Within PBEsol+DMFT, FeIr₂Pt (#119) is found to have a largest lasting moment of a d shell in the paramagnet of 2.200 μB and a largest instantaneous moment of a d shell of 2.609 μB.
Within DFT (PBEsol), the (112̄0) facet of ScPt₂Zn (#194) (10.6 Å thin film) is found to have a surface energy of 1.59 J/m².
The (010) surface of TlCuTiTe3 (P21/m) (5.8 Å film) was studied in r²SCAN+SOC, where its density of states within about 0.2 eV of the Fermi level equals 0.531 states/eV per atom.
Sc₃TaNb₂C₆ (#12) was studied in DFT-LDA, where its density of states within about 0.4 eV of the Fermi level equals 0.175 states/eV per atom.
A neutral vacancy on the Ga sublattice (site 2 of 2) in InGa₃Al₂N₆ (#3) (24-atom cell, μ_i = μ_i(pure element)) was studied in SevenNet-0 (machine-learned potential), where its defect formation energy equals 7.25 eV.
The (101̄0) facet of Sc₂Zr₃N₄ (#164) (8.3 Å thin film) was studied in r2SCAN meta-GGA, where its surface energy equals 2.60 J/m².
Within AM05, the (110) facet of Y₃ScAl₄ (#123) (7.4 Å thin film) is found to have a calculated band gap of 0.00 eV.
Within DFT (PBEsol), KNa2YBr5Cl (P1) (remark: doubtful) is found to have a mean electron mass of 3.76 electron masses.